La replacing Mg (LaMg) in MgAl2O4 spinel was studied in r2SCAN, where its Bader charge on La for defect charge state q = +1 equals 2.11 e. Within r2SCAN-D4//ωB97X-D3(BJ), the gas-phase dissociative electron attachment e⁻ + W(NtBu)2(NMe2) → W(NtBu)(NMe2)⁻ + NtBu (remark: not checked against measurements; a ground state's spin is unsure) is found to have a minimum energy thermochemically required for the reaction at 0 K of 4.94 eV.